BEEF-vdW run on Y3AuZn2 (P-3m1), Cd substituting for Au, 1 in 6 (remark: doubtful: it includes the strain energy of another functional's geometry) finished: substitutional energy = 1.07 eV
PBEsol run on Ru3Ga (P63/mmc, No. 194) finished: E_form = 0.07 eV per atom
PBEsol run on YAl3C3 (P63/mmc, No. 194), lead substituting for aluminum (3-fold site), 1 out of 18 finished: substitutional energy = 4.28 eV
r²SCAN run on ordered Sn1.5Ge2.5C (Imm2, No. 44) finished: length of lattice vector a = 3.866 Å, b = 3.886 Å, lattice parameter c = 28.18 Å, mass density = 5.829 g/cm^3, average nearest-neighbour interatomic distance = 2.326 Å, minimum nearest-neighbour distance = 2.180 Å